First-principles data

the gas-phase insertion SiHCl3 + SiH2 → SiH2ClSiHCl2 / PBE0-D3(BJ)//ωB97X-D3(BJ) / Δ_rH(298 K) -236.8 kJ mol⁻¹
free pair of neutral barium and thallium atoms, lowest state found, referenced to the free atoms / scalar-relativistic ωB97M-V (remark: not checked against measurements) / two-body interaction energy at 0.9 Å separation 599.2 eV / two-body interaction energy at 1 Å separation 380.3 eV / two-body interaction energy at 1.1 Å separation 245.7 eV
gaseous W(OH)3, name: trihydroxotungsten / binary-encounter-Bethe (BEB) theory on Hartree-Fock orbitals with an ωB97M-V threshold (remark: not checked against measurements; Hartree-Fock's electronic state may differ from DFT's; a ground state's spin is unsure) / total ionization cross section at an incident electron energy of 8 eV 0.0541 Å² / total ionization cross section at an incident electron energy of 10 eV 0.418 Å² / total ionization cross section at an incident electron energy of 12 eV 0.873 Å² / total ionization cross section at an incident electron energy of 15 eV 1.69 Å² / total ionization cross section at an incident electron energy of 20 eV 3.71 Å² / total ionization cross section at an incident electron energy of 30 eV 6.79 Å²
a-In–Ga–Zn–O with cation ratio In:Ga:Zn = 1:1:4, O atom (bonded to 1 Ga and 3 Zn; 2.96 Å from the defect) at an O vacancy (charge 0; the missing O was bonded to 1 In, 1 Ga and 1 Zn; nearest metals In at 1.9 Å, Zn at 2.0 Å, Ga at 2.0 Å, Zn at 3.2 Å and Zn at 3.3 Å) / LAK on r²SCAN geometries (remark: such values missed their lab check; a learned potential made the glass; it may ionize in a larger cell) / oxygen-17 quadrupolar coupling C_Q 1.69 MHz